DFT results

formula & system & theory & remark & Arrhenius E_des for intact molecular desorption at 250 °C [eV] & log10 of the molecular desorption rate constant in s⁻¹ at 150 °C & log10 of the molecular desorption rate constant in s⁻¹ at 250 °C & log10 of the molecular desorption rate constant in s⁻¹ at 350 °C & log10 of the molecular desorption rate constant in s⁻¹ at 450 °C \\
\hline
amorphous SiO2 with 4.1 OH per nm² & trimethylgallium adsorbed, 1.45 nm² cell & transition-state theory on ωB97M-V//r²SCAN+rVV10 & not checked against measurements; one patch of a glass that a learned potential made; the slab has a lower form & 0.68 & 9.8 & 11.4 & 12.4 & 13.1 \\